AlGa3Sb4 (P-43m), Al on the Ga site (Al_Ga), in the growth that favours it most
functional: r2SCAN+rVV10 with HSE06 band edges
formation energy with Fermi level at valence band top (charge 0): 0.04 eV

SnCa2O4 (Pbam), N replacing O (N_O), site 4g at 0.23 0.05 0
functional: hybrid DFT (HSE06)
zero phonon line (hole capture at charge -1): 2.52 eV
relaxation energy (hole capture at charge -1): 1.14 eV
mean phonon energy (hole capture at charge -1): 54 meV
lower bound on the Huang Rhys factor (hole capture at charge -1): 21.3
classical barrier to nonradiative capture (hole capture at charge -1): 0.42 eV
emission peak if radiative (hole capture at charge -1): 1.38 eV

Zn2HgS3 (Fdd2), vanadium replacing Zn, site 8a at 0 0 1.0
functional: r2SCAN with HSE06 band edges
emission width at 300 K (electron capture at charge +2): 0.34 eV

stannite-type CdCu2SiTe4 (110) surface, Te termination above 2 Cu, from the bulk band edges
functional: hybrid DFT (HSE06)
electron affinity: 4.52 eV

baddeleyite-type HfO2, complex formed by Sr replacing Hf and an O vacancy (Sr_Hf–V_O)
functional: hybrid DFT (HSE06)
remark: the host may rearrange around Sr_Hf–v_O(+2); a lower state of Sr_Hf–v_O(+2) may be missing; the host may rearrange around Sr_Hf(0)
binding energy (positive if they attract) (Sr_Hf(0) + v_O(+2) → Sr_Hf–v_O(+2)): 1.09 eV

BaPdS2O8 (C2/m), Cl replacing O (Cl_O), site 4i at 0.36 0 0.03, in the growth that favours it most
functional: r2SCAN with HSE06 band edges
formation energy with Fermi level at valence band top (charge +1): 0.53 eV
formation energy with Fermi level at valence band top (charge 0): 2.55 eV
formation energy with Fermi level at valence band top (charge -1): 4.62 eV

Bi2Te4O11 (P21/c), Sn replacing Bi (Sn_Bi), site 4e at 0.14 0.12 0.08
functional: hybrid DFT (HSE06)
transition level above valence band (+1/-1): 2.23 eV
transition level below conduction band (+1/-1): 1.84 eV

RbAgSe4 (P212121), As on Se's site, site 4a at 0.14 0.36 0.82
functional: r2SCAN+rVV10 with HSE06 band edges
zero phonon line (hole capture at charge -1): 1.02 eV
relaxation energy (hole capture at charge -1): 0.25 eV
mean phonon energy (hole capture at charge -1): 14 meV
lower bound on the Huang Rhys factor (hole capture at charge -1): 18.1
classical barrier to nonradiative capture (hole capture at charge -1): 0.58 eV
emission peak if radiative (hole capture at charge -1): 0.77 eV